BaIr₂Cu intermetallic (R3m, rhombohedral) was studied in MACE-MPA-0 (machine-learned potential), where its formation energy equals -0.15 eV per atom.

Within rev-vdW-DF2, Sn2CAs4 (Aea2) (remark: doubtful: it includes the strain energy of another functional's geometry) is found to have a formation energy of 0.49 eV per atom.

Within PBEsol, hafnium tungsten titanium oxide (HfW₂TiO₈) (Imm2, orthorhombic) is found to have a formation energy of -2.55 eV per atom.

KNaCu2Se2 (P-3m1) was studied in r2SCAN+D4 (remark: doubtful: it includes the strain energy of another functional's geometry), where its formation energy equals -0.75 eV per atom.